When a 1T-HfS2-monolayer-supported Mn5 cluster (lowest-energy isomer identified, without surface reaction) is calculated with PBEsol (remark: the same calculation in r2SCAN+rVV10 missed its lab check), the binding energy per atom against isolated adatoms (positive if bound) is -0.32 eV, the energy to detach one atom as an isolated adatom is 0.03 eV, the binding energy per atom against free atoms (positive if bound) is 3.08 eV and the energy to split into adsorbed clusters of 3 and 2 atoms is -0.10 eV. We ran PBEsol on Zn_4 on clean Ge(100)-p(2×2) with buckled dimers (lowest-energy isomer identified, without surface reaction) (remark: the same calculation in r2SCAN+rVV10 missed its lab check; may include a change of the surface itself) and found that its binding energy per atom against isolated adatoms (positive if bound) is 0.22 eV, its energy to detach one atom as an isolated adatom is 0.12 eV, its energy per atom relative to the bulk metal is 0.29 eV, its binding energy per atom against free atoms (positive if bound) is 1.30 eV and its energy to split into adsorbed clusters of 2 and 2 atoms is 0.19 eV. We ran PBEsol on a 2-atom Mg cluster on Rh(111) (lowest form found, unreacted with the surface) (remark: the same calculation in r2SCAN+rVV10 missed its lab check) and found that its binding energy per atom against isolated adatoms (positive if bound) is -0.05 eV, its energy to detach one atom as an isolated adatom is -0.10 eV, its energy per atom relative to the bulk metal is -0.97 eV and its binding energy per atom against free atoms (positive if bound) is 2.69 eV. When a 3-atom Zn cluster on bare β-Si3N4(0001) (lowest form found, unreacted with the surface) is calculated with PBEsol (remark: the same calculation in r2SCAN+rVV10 missed its lab check; the intact adatom is only metastable; the surface is metastable, as it has a lower form), the binding energy per atom against isolated adatoms (positive if bound) is 0.52 eV and the energy to detach one atom as an isolated adatom is 1.69 eV.